[PBE] MgSc₆HfO₁₂ (C2, monoclinic), -1.5% biaxial (001) strain at constant perpendicular cell length: avg. NN distance rNN = 1.997 angstrom, distance from magnesium to the closest atom in its first coordination shell = 2.024 angstrom, first-shell Mg bond distance (max.) = 3.144 angstrom
[LDA] Ag₂Cu₃AuSn₂ (Pm, monoclinic), +1% biaxial (001) strain at constant perpendicular cell length: avg. NN distance rNN = 2.731 angstrom, distance from copper to the closest atom in its first coordination shell = 2.678 angstrom, first-shell Cu bond distance (max.) = 3.001 angstrom
[PBEsol] LiZnPSe₄ (I4̄, tetragonal), constrained to the LiZnPS₄ lattice: avg. NN distance rNN = 2.260 angstrom, avg. 1NN shell distance (Se site) = 2.206 angstrom
[PBE] Al₂TaNbN₄O₂ (P1, triclinic), +2% biaxial (001) strain at constant perpendicular cell length: avg. NN distance rNN = 1.859 angstrom, distance from aluminum to the closest atom in its first coordination shell = 1.790 angstrom, first-shell Al bond distance (max.) = 1.942 angstrom
[r²SCAN+rVV10] Ge4Se3Te (Pm), -3% biaxial strain in the (001) plane, other dimensions held: avg. NN distance rNN = 2.564 angstrom, distance from germanium to the closest atom in its first coordination shell = 2.537 angstrom
[PBE] MnO (I-4m2), on the lattice of CoO: avg. NN distance rNN = 1.944 angstrom, mean distance between the manganese site and the 4 closest atoms = 1.944 angstrom
[r²SCAN] PtSSe, sheet, +3% biaxial strain in its plane: avg. NN distance rNN = 2.451 angstrom, out-of-plane distance between the outermost atoms = 2.533 angstrom, distance from selenium to the closest atom in its first coordination shell = 2.518 angstrom, first-shell Se bond distance (max.) = 2.534 angstrom
[PBEsol] ordered CdSe₀.₄Te₀.₆ (R3m, rhombohedral), constrained to the Hg₅Se₂Te₃ lattice: avg. NN distance rNN = 2.721 angstrom, mean distance between the cadmium site and the 4 closest atoms = 2.761 angstrom